clean W(110), (cyclopentadienyl)tris(dimethylamido)hafnium adsorbed on a full inhibitor layer of CF3COOH (bound by CF3COOH → C2OF3* + O* + ½ H2; 3.4 per nm²), supercell area of 1.48 nm²; optB88-vdW//r2SCAN+rVV10 (remark: not checked against measurements; the adsorbed precursor is ionized, so this holds only at about one per cell); adsorption energy for molecular (undissociated) adsorption, negative if favourable -1.53 eV
amorphous SiO$_2$ surface with an OH density of 4.1 nm⁻², tetrakis(dimethylamido)zirconium adsorbed on a full inhibitor layer of bis(dimethylamino)dimethylsilane (bound by SiMe2(NMe2)2 + H* → SiC4H12N* + C2H7N; 2.1 per nm²), less one molecule per cell,, supercell area of 1.45 nm²; r2SCAN+rVV10 (remark: not checked against measurements; one patch of a glass that a learned potential made; the reference layer relaxed to a lower form; the slab has a lower form); adsorption energy for molecular (undissociated) adsorption, negative if favourable -0.77 eV
clean TiN(100), MoF6 adsorbed on a full inhibitor layer of ethanol (bound by EtOH → C2H5O* + ½ H2; 6.7 per nm²), less one molecule per cell,, supercell area of 1.78 nm²; optB88-vdW//r2SCAN+rVV10 (remark: not checked against measurements); adsorption energy for molecular (undissociated) adsorption, negative if favourable -3.74 eV
amorphous HfO$_2$ surface with an OH density of 6.7 nm⁻², methoxo(methyl)bis(methylcyclopentadienyl)hafnium adsorbed on a full inhibitor layer of acetic acid (bound by AcOH + OH* → C2H3O2* + H2O; 6.7 per nm²), less one molecule per cell,, supercell area of 1.19 nm²; ωB97M-V//r2SCAN+rVV10 (remark: not checked against measurements; one patch of a glass that a learned potential made); adsorption energy for molecular (undissociated) adsorption, negative if favourable -0.88 eV
amorphous Si$_3$N$_4$ with 4.3 NH$_2$ and 4.3 NH per 100 Å² of surface, phenol adsorbed, supercell area of 1.16 nm²; HSE06-D3(BJ)//r2SCAN+rVV10 (remark: not checked against measurements; one patch of a glass that a learned potential made; the slab has a lower form); adsorption energy for molecular (undissociated) adsorption, negative if favourable -1.19 eV
bare Ru(0001), dicarbonyl(cyclopentadienyl)cobalt adsorbed on a full inhibitor layer of acetylacetone (enol) (bound by Hacac → C5H7O2* + ½ H2; 2.5 per nm²), less one molecule per cell,, 1.57 nm² cell; r2SCAN+rVV10 (remark: not checked against measurements); adsorption energy for molecular (undissociated) adsorption, negative if favourable -0.84 eV
amorphous Al$_2$O$_3$ surface with an OH density of 7.2 nm⁻², MoF6 adsorbed on a full inhibitor layer of acetic acid (bound by AcOH + OH* → C2H3O2* + H2O; 5.4 per nm²), supercell area of 1.11 nm²; r2SCAN+rVV10 (remark: not checked against measurements; one patch of a glass that a learned potential made; the reference layer relaxed to a lower form; the slab has a lower form); adsorption energy for molecular (undissociated) adsorption, negative if favourable -0.69 eV
bare Cu(111), HfI4 adsorbed on a full inhibitor layer of 3-hexyne (bound by hexyne → C6H9* + ½ H2; 2.7 per nm²), less one molecule per cell,, 1.48 nm² cell; optB88-vdW//r2SCAN+rVV10 (remark: not checked against measurements; the inhibitors move aside, over an unknown barrier); adsorption energy for molecular (undissociated) adsorption, negative if favourable -2.21 eV
clean Mo(110), C6H6 adsorbed, supercell area of 1.12 nm²; r2SCAN+rVV10; adsorption energy for molecular (undissociated) adsorption, negative if favourable -2.80 eV